First-principles data

compound  space group  system  theory  remark  result
Sc2CSe  R3m  neutral Sc vacancy (7-fold site), 28-atom cell  PBEsol  doubtful  computed largest spacing between adjacent energy levels near the Fermi level 0.447 eV
monoclinic GeS₂Se₂Sn  Cm, #8  atomically thin sheet, layer number N = 1  PBE+D3(BJ)  doubtful: the gap is so narrow that the bands may be inverted  hole effective mass (harmonic mean over directions) 0.320 m_0
Si3GeO8  C2  -  r2SCAN  -  cell parameter a 7.059 Å; cell parameter along the b axis 7.051 Å; cell length c 6.928 Å
NaGeN  P63mc  (11-20) surface, 9.3 Å film  PBE  -  surface formation energy 0.67 J/m^2
monoclinic GeSi₂  C2/c, #15  -  PBE  -  computed minimum direct band gap 0.470 eV
ZrGa2-type Al₂Ti(010) slab  -  12.1 Å thick film  PW91  -  density of states within about 0.2 eV of the Fermi energy 0.484 states/eV per atom
monoclinic HfO₉Pb₃TiZr  Cm, #8  -  SevenNet-0 (machine-learned potential)  -  maximum phonon frequency at Γ (simulation cell) 766.2 cm^-1; mixing energy relative to Pb₃Zr₂TiO₉ and Pb₃Hf₂TiO₉ in the Cm structure 0.483 meV atom⁻¹
cooperite (platinum(II) sulfide)  -  neutral Pt vacancy, (001)-oriented, in-plane biaxial strain of -1%, supercell size 32 atoms  PBE  doubtful  cell spin magnetic moment 0.401 μ_B; largest single-site spin moment (m_max) 0.050 μ_B